According to r²SCAN+rVV10, RuLiO3 (space group Pmmm) has a ΔE_f of -1.3 eV atom⁻¹.